With RPBE on rescaled r²SCAN geometries, we obtain for a suspended (01-12)-oriented film, 1.48 nm in thickness, of trigonal Pt2Al3 [P-3m1, trigonal] (21-atomic-layer film with current flowing along [2-1-10] at 300 K) (remark: not checked against measurements) a ballistic conductance per width of 9.69 G₀/nm, a ballistic conductance per cross-sectional area of 0.501 ×10¹⁵ S/m², a ratio to the bulk's ballistic conductance per area of 1.06 and a ratio to the bulk's conductivity (at the same constant relaxation time) of 0.741.
Calculations on a suspended (100)-oriented film, 1.13 nm in thickness, of cubic hafnium mononitride [Fm-3m, cubic] (5-atomic-layer film with current flowing along [001] at 300 K) with PBEsol on rescaled r²SCAN geometries (remark: not checked against measurements) yield a ballistic conductance per width (Fermi level shifted by -0.2 eV) of 13.4 G₀/nm, a ballistic conductance per width (Fermi level shifted by -0.1 eV) of 13.6 G₀/nm, a ballistic conductance per width (Fermi level shifted by +0.1 eV) of 13.2 G₀/nm and a ballistic conductance per width (Fermi level shifted by +0.2 eV) of 13.5 G₀/nm.
With r2SCAN meta-GGA, we obtain for a free-standing 2.94 nm thick (110) film of MoSi2 [I4/mmm] (13 atomic layers, with 5.6 O atoms/nm² adsorbed in an ordered layer on the top face, 300 K, current along [1-1-1]) (remark: not checked against measurements) a ballistic conductance per width of 7.43 G₀/nm, a ballistic conductance per cross-sectional area of 0.195 ×10¹⁵ S/m², a ratio to the bulk's ballistic conductance per area of 1.45, a ratio to the bulk's conductivity (at the same constant relaxation time) of 0.965 and a ratio to the clean film's ballistic conductance (along the same crystal direction) of 0.920.
Calculations on a suspended (001)-oriented film, 2.95 nm in thickness, of tetragonal niobium arsenide [I41md, tetragonal] (20-atomic-layer asymmetric slab, ordered O adsorption on the Nb-terminated top side at 8.3 × 10¹⁴ atoms/cm², 300 K, conduction along the low-conductance in-plane <100> axis) with RPBE on rescaled r²SCAN geometries (remark: not checked against measurements) yield a ballistic conductance per width (Fermi level shifted by -0.2 eV) of 10.2 G₀/nm, a ballistic conductance per width (Fermi level shifted by -0.1 eV) of 7.78 G₀/nm, a ballistic conductance per width (Fermi level shifted by +0.1 eV) of 6.56 G₀/nm and a ballistic conductance per width (Fermi level shifted by +0.2 eV) of 9.26 G₀/nm.
Calculations on a suspended (001)-oriented film, 1.09 nm in thickness, of orthorhombic hafnium disilicide [Cmcm, orthorhombic] (6-atomic-layer film with current flowing along [1-10] at 300 K) with PBEsol on rescaled r²SCAN geometries (remark: not checked against measurements) yield a ballistic conductance per width (Fermi level shifted by -0.2 eV) of 5.12 G₀/nm, a ballistic conductance per width (Fermi level shifted by -0.1 eV) of 4.53 G₀/nm, a ballistic conductance per width (Fermi level shifted by +0.1 eV) of 4.05 G₀/nm and a ballistic conductance per width (Fermi level shifted by +0.2 eV) of 3.48 G₀/nm.
With r²SCAN on rescaled PBEsol geometries, we obtain for a suspended (0001)-oriented film, 2.38 nm in thickness, of hexagonal cobalt [P63/mmc, hexagonal] (12-atomic-layer film with current flowing along [11-20] at 300 K) (remark: not checked against measurements) a ballistic conductance per width (Fermi level shifted by -0.2 eV) of 31.0 G₀/nm, a ballistic conductance per width (Fermi level shifted by -0.1 eV) of 31.1 G₀/nm, a ballistic conductance per width (Fermi level shifted by +0.1 eV) of 33.4 G₀/nm and a ballistic conductance per width (Fermi level shifted by +0.2 eV) of 34.8 G₀/nm.
With RPBE on rescaled r²SCAN geometries, we obtain for a free-standing 0.42 nm thick (11-20) film of Pd2Al3 [P-3m1] (2 atomic layers, 300 K, current along [0001]) (remark: not checked against measurements) a ballistic conductance per width (Fermi level shifted by -0.2 eV) of 5.07 G₀/nm, a ballistic conductance per width (Fermi level shifted by -0.1 eV) of 5.55 G₀/nm, a ballistic conductance per width (Fermi level shifted by +0.1 eV) of 4.76 G₀/nm and a ballistic conductance per width (Fermi level shifted by +0.2 eV) of 4.04 G₀/nm.
With PBEsol on rescaled r²SCAN geometries, we obtain for a suspended (0001)-oriented film, 0.22 nm in thickness, of hexagonal tantalum disilicide [P6222, hexagonal] (1 monolayer, 300 K, transport along [11-20]) (remark: not checked against measurements; the relaxation wasn't fully converged) a ballistic conductance per width (Fermi level shifted by -0.2 eV) of 5.41 G₀/nm, a ballistic conductance per width (Fermi level shifted by -0.1 eV) of 6.45 G₀/nm, a ballistic conductance per width (Fermi level shifted by +0.1 eV) of 5.62 G₀/nm and a ballistic conductance per width (Fermi level shifted by +0.2 eV) of 4.73 G₀/nm.
With PBEsol on rescaled r²SCAN geometries, we obtain for a free-standing 1.62 nm thick (10-10) film of NbSi2 [P6222] (23 atomic layers, both faces Si-terminated and cut 0.66 Å above the next Si layer, 300 K, current along [0001]) (remark: not checked against measurements) a ballistic conductance per width (Fermi level shifted by -0.2 eV) of 4.74 G₀/nm, a ballistic conductance per width (Fermi level shifted by -0.1 eV) of 4.64 G₀/nm, a ballistic conductance per width (Fermi level shifted by +0.1 eV) of 5.19 G₀/nm and a ballistic conductance per width (Fermi level shifted by +0.2 eV) of 4.40 G₀/nm.
With r2SCAN meta-GGA, we obtain for a suspended (0001)-oriented film, 1.16 nm in thickness, of hexagonal titanium [P63/mmc, hexagonal] (5-atomic-layer film with current flowing along [11-20] at 300 K) (remark: not checked against measurements; magnetic here, unlike the bulk, perhaps spuriously; functionals differ widely on its moments) a ballistic conductance per width (Fermi level shifted by -0.2 eV) of 7.17 G₀/nm, a ballistic conductance per width (Fermi level shifted by -0.1 eV) of 7.27 G₀/nm, a ballistic conductance per width (Fermi level shifted by +0.1 eV) of 8.69 G₀/nm and a ballistic conductance per width (Fermi level shifted by +0.2 eV) of 11.6 G₀/nm.
With r2SCAN meta-GGA, we obtain for a free-standing 0.48 nm thick (110) film of ScAl [Pm-3m] (2 atomic layers, 300 K, current along [001]) (remark: not checked against measurements) a ballistic conductance per width of 3.67 G₀/nm, a ballistic conductance per cross-sectional area of 0.596 ×10¹⁵ S/m², a ratio to the bulk's ballistic conductance per area of 1.57 and a ratio to the bulk's conductivity (at the same constant relaxation time) of 1.48.
With PBEsol on rescaled r²SCAN geometries, we obtain for a suspended (111)-oriented film, 3.08 nm in thickness, of cubic rhodium metal [Fm-3m, cubic] (14 atomic planes, ordered array of 8 H adatoms per nm² on the upper surface, at 300 K, current flow in the [1-21] direction) (remark: not checked against measurements; functionals differ widely on its moments) a ballistic conductance per width of 68.5 G₀/nm, a ballistic conductance per cross-sectional area of 1.74 ×10¹⁵ S/m², a ratio to the bulk's ballistic conductance per area of 0.748, a ratio to the bulk's conductivity (at the same constant relaxation time) of 0.581 and a ratio to the clean film's ballistic conductance (along the same crystal direction) of 0.956.